First-principles data

monoclinic InB₅N₆ [Cm, No. 8]
functional: GGA-PBEsol
remark: doubtful
hole mass (harmonic mean over directions): 0.963 m_e

trigonal BAlAsN [P3m1, No. 156]
functional: LDA
hole mass (harmonic mean over directions): 0.324 m_e
shear modulus (Hill average): 108.6 GPa
Young's modulus (Hill average): 264.3 GPa
elastic constant C11: 347.0 GPa
elastic constant C12: 74.90 GPa

trigonal Ga₂InP₃ [P3m1, No. 156]
functional: GLLB-SC
hole mass (harmonic mean over directions): 0.245 m_e

CaF2 [Fm-3m]
functional: r²SCAN
hole mass (harmonic mean over directions): 2.005 m_e

benitoite-type barium zirconium silicate
functional: GGA-PBE
hole mass (harmonic mean over directions): 2.574 m_e

orthorhombic ZrSi₂O₆ [C222, No. 21], ε_biax = +2.4% in the (001) plane
functional: GGA-PBEsol
remark: doubtful
hole mass (harmonic mean over directions): 1.976 m_e

monoclinic ordered Sn₀.₅Ge₀.₂₅Si₀.₂₅O₂ [C2, No. 5], ε_biax = +1.5% in the (100) plane
functional: GGA-PBEsol
remark: doubtful
hole mass (harmonic mean over directions): 4.707 m_e

orthorhombic Cd₂ZnTe₃ [Cmc2₁, No. 36], ε_biax = +1% in the (010) plane
functional: GGA-PBE
hole mass (harmonic mean over directions): 0.171 m_e
energy relative to the unstrained cell: 1.481 meV/atom
mean in-plane stress, positive in tension: 0.598 GPa

Na2SiO3 [Cmc21], +1.2% biaxial strain in the (010) plane
functional: GLLB-SC
remark: doubtful
hole mass (harmonic mean over directions): 3.543 m_e

CdZnSn4O10 [Amm2], on the lattice of MgZnSn4O10
functional: GGA-PBEsol
remark: doubtful
hole mass (harmonic mean over directions): 1.206 m_e

AgInSSe [Cc]
functional: mBJ
hole mass (harmonic mean over directions): 0.459 m_e

hexagonal Ca₂H₃PO₆ [P6̄2m, No. 189], +2.4% uniaxial deformation along [0001]
functional: GGA-PBEsol
remark: doubtful
hole mass (harmonic mean over directions): 1.412 m_e

tetragonal LuPb₂NbO₆ [P4/mmm, No. 123]
functional: GGA-PBEsol
remark: doubtful
hole mass (harmonic mean over directions): 0.795 m_e

β-Ge3N4 [P63/m], +3% uniaxial strain along [0001]
functional: GGA-PBE
hole mass (harmonic mean over directions): 1.440 m_e
energy relative to the unstrained cell: 11.50 meV/atom
uniaxial stress, positive in tension: 9.367 GPa

tetragonal KLaSn₂O₆ [P4/mmm, No. 123]
functional: GGA-PBE
remark: doubtful
hole mass (harmonic mean over directions): 2.086 m_e

hexagonal Ga₃PAs₂ [P6₃mc, No. 186], ε_biax = +1.6% in the (101̄0) plane
functional: LAK
hole mass (harmonic mean over directions): 0.207 m_e

LuYAl2O6 [Imm2]
functional: AM05
hole mass (harmonic mean over directions): 0.989 m_e

tetragonal Sr₂ScNbO₆ [P4/mmm, No. 123]
functional: revPBE
remark: doubtful
hole mass (harmonic mean over directions): 1.500 m_e

ZnBi₂Te₄, two-dimensional structure, under an in-plane biaxial strain of +2.4%
functional: LDA
hole mass (harmonic mean over directions): 0.378 m_e
energy relative to the unstrained cell: 8.010 meV/atom
mean in-plane stress, positive in tension: 2.270 N/m

Si5Ge7P16 [P1]
functional: r²SCAN
hole mass (harmonic mean over directions): 0.676 m_e

trigonal ordered CuIn₀.₅Al₀.₅Se₂ [P3̄m1, No. 164]
functional: GGA-PBEsol
hole mass (harmonic mean over directions): 0.605 m_e

monoclinic ordered SnSe₁.₂₅S₀.₇₅ [Cm, No. 8], ε_biax = -1% in the (010) plane
functional: r²SCAN
remark: doubtful
hole mass (harmonic mean over directions): 0.713 m_e

trigonal ordered Cd₀.₅Hg₀.₅S₀.₅Se₀.₅ [P3m1, No. 156]
functional: r²SCAN
remark: doubtful: the gap is so narrow that the bands may be inverted
hole mass (harmonic mean over directions): 0.090 m_e

monoclinic silver plumbite [C2/c, No. 15], -1% uniaxial deformation along [100]
functional: GGA-PBE
remark: doubtful
hole mass (harmonic mean over directions): 1.029 m_e